Calculated properties

HISS gives a neutral vacancy on the Sc sublattice (V_{Sc}) in ScNiNO [Pmmm, No. 47] (supercell of 32 atoms) (remark: doubtful) a largest spin moment on one atom of 1.699 μB.
PBEsol predicts that a neutral vacancy on the Ba sublattice (V_{Ba}) in ordered Ba0.5Sr0.5MgSi [P4mm, No. 99] (supercell size: 24 atoms, reference: pure elements) has a formation energy of 2.8 eV.
r²SCAN gives Fe2RuSn3 [Imma, No. 74] (remark: doubtful: it includes the strain energy of another functional's geometry) an energy of mixing from FeSn and RuSn in the P6/mmm structure of -58.48 meV/atom.
r²SCAN gives ZrSnTe4(110) [Imma, No. 74] (8.4 Å thick film) an ionization potential of 5.5 eV.
SevenNet-0 (machine-learned potential) gives Li2TiF6 [P-31m] a shear modulus (Hill average) of 31.42 GPa, a Young's modulus (Hill average) of 79.36 GPa, an elastic constant C11 of 92.70 GPa, an elastic constant C12 of 31.54 GPa, an elastic constant C13 of 36.14 GPa and an elastic constant C33 of 111.6 GPa.
HSE06 gives linzhiite (FeSi2) a calculated band gap of 0.0 eV. In the lab, FeSi2 (β, Cmce) shows a band gap of 0.85 eV (direct).
MACE-MPA-0 (machine-learned potential) gives Ti4CrAlC2 [P-6m2, No. 187] a shear modulus (Hill average) of 67.39 GPa, a Young's modulus (Hill average) of 174.4 GPa, an elastic constant C11 of 256.7 GPa, an elastic constant C12 of 110.1 GPa, an elastic constant C13 of 78.48 GPa and an elastic constant C33 of 229.4 GPa.
HSE06 predicts that substitutional Sc on the vanadium site (Sc_{V}) in CrVO4-type InVO4 (1 out of 6) has a lattice constant a of 5.768 Å, a lattice constant b of 8.692 Å, a lattice constant c of 6.632 Å, a mean distance from the doped site to its 4 nearest neighbours of 1.971 Å and a change in volume per atom of 1.716 %.
HSE06 predicts that a (10-10) surface slab of Nb6CN2 (approximately 9 Å thick, indexed in the ordered unit cell, with Ta on the outermost Nb sites) has a work function of 3.7 eV.
HSE06 gives substitutional Zn on the Ga site (Zn_{Ga}) (site 1 of 2) in AgCuGa2Se2Te2 [C2, No. 5] (doped with 25% zinc) a calculated widest gap near the Fermi level of 0.874 eV and a calculated gap between filled and empty levels of 0.000 eV.
SevenNet-l3i5+D3(BJ) (machine-learned potential) gives the neutral In self-interstitial (In_{i}) in InAl5P6 [C222, No. 21] (supercell size: 24 atoms, reference: pure elements) a formation energy of 3.2 eV.
PBEsol gives InAl2B2As5(11-20) [R3m, No. 160] (5.7 Å thick film) a calculated band gap of 0.2 eV.
HSE12 gives the (010) surface of Cu2TeSe3 [Cc] (17.1 Å film) a calculated smallest direct gap of 1.193 eV.
PBEsol gives the (10-10) surface of CaAu2AgAl2 [P-3m1] (7.7 Å film) a surface energy of 1.4 J/m².
HISS predicts that ordered In0.4Al0.6As(010) [Cm, No. 8] (8.3 Å thick film) has an ionization potential of 5.9 eV.
r²SCAN predicts that a neutral vacancy on the Pb sublattice (V_{Pb}) in Cs2AgPbCl6 [I4/m, No. 87] (supercell size: 40 atoms, reference: pure elements) (remark: doubtful) has a formation energy of 4.0 eV.